Simulation summary

Ru (P63/mmc), Si-Si pair (Si on Ru's site), 96-site supercell, 2.84 Å apart, on lattice sites 2.65 Å apart, sharing 4 host neighbours
functional: r2SCAN meta-GGA
change in the relaxation volume on pairing: 0.0 Å³
largest displacement of a host atom: 0.05 Å
Bader charge of Si: 0.34 e
shortest Si-Ru distance: 2.58 Å
displacement of Si off the lattice site: 0.10 Å